{"formula": "Pt3TeSe5", "sg": "#146", "xc": "rev-vdW-DF2", "V/N [Å^3/atom]": 21.4}
{"formula": "Zn3STe2", "sg": "#1", "xc": "HSE06 hybrid DFT", "energy relative to the C222 ordering [meV atom⁻¹]": -6.382}
{"formula": "HgCdMg2Te4", "sg": "#82", "case": "-1.5% biaxial strain in the (001) plane", "xc": "DD-RSH-CAM", "theoretical Eg (direct) [eV]": 2.063}
{"formula": "KLiTlP", "sg": "R3m", "xc": "RPA@r²SCAN", "remark": "doubtful: it includes the strain energy of another functional's geometry", "formation energy from the elements [eV/atom]": -0.41}
{"formula": "AlRhMnNb", "sg": "#216", "xc": "HSE06 hybrid DFT", "theoretical Eg (direct) [eV]": 0.845, "modulus of rigidity (Hill average) [GPa]": 139.2, "Young's modulus E in the Hill approximation [GPa]": 346.6, "second-order elastic constant C11 [GPa]": 399.4, "second-order elastic constant C12 [GPa]": 140.4, "second-order elastic constant C44 [GPa]": 146.1}
{"formula": "scheelite-type VYO4", "xc": "HSE06 hybrid DFT", "formation energy from the elements [eV/atom]": -3.16}
{"formula": "Ga5N3P2", "sg": "R3m", "case": "+3% biaxial strain in the (0001) plane, other dimensions held", "xc": "SevenNet-l3i5 (machine-learned potential)", "strain-induced change in total energy [meV atom⁻¹]": 16.47, "mean in-plane stress σ∥ (positive = tensile) [GPa]": 5.593}
{"formula": "ZnCd2Se2Te", "sg": "#119", "xc": "DFT (PBEsol)", "modulus of rigidity (Hill average) [GPa]": 17.45, "Young's modulus E in the Hill approximation [GPa]": 47.04, "second-order elastic constant C11 [GPa]": 80.12, "second-order elastic constant C12 [GPa]": 29.91, "second-order elastic constant C13 [GPa]": 44.64}
{"formula": "monoclinic BiBaO3", "sg": "#12", "case": "+1.5% uniaxial strain along [001]", "xc": "r2SCAN meta-GGA", "strain-induced change in total energy [meV atom⁻¹]": 1.804, "uniaxial tensile stress (negative in compression) [GPa]": 2.349}
{"formula": "Co2CeBaO6", "sg": "#123", "xc": "SevenNet-l3i5 (machine-learned potential)", "V/N [Å^3/atom]": 11.8}
{"formula": "Cr2As", "sg": "#225", "experimental value": "Cr2As (tetragonal, P4/nmm): density = 7.04 g/cm³ (298 K)", "xc": "DFT (PBEsol)", "remark": "not the ground state", "crystallographic density Dx [g/cc]": 6.754, "nearest-neighbor distance averaged over all atoms [Å]": 2.426, "a-axis lattice constant [Å]": 5.604, "average nearest-neighbor distance at the 6-coordinate As site [Å]": 2.426}
{"formula": "NiCuRh4Ru6", "sg": "#156", "xc": "DFT (PBEsol)", "mean density of states in a window of roughly ±0.4 eV centred on EF [states/eV per atom]": 1.121}